DFT results

Fm-3m Na2Te(110) on I-42d CuInSe2(101); r2SCAN+rVV10 with HSE06 band edges; valence offset (film less substrate) -0.943 eV; conduction offset (film less substrate) 1.04 eV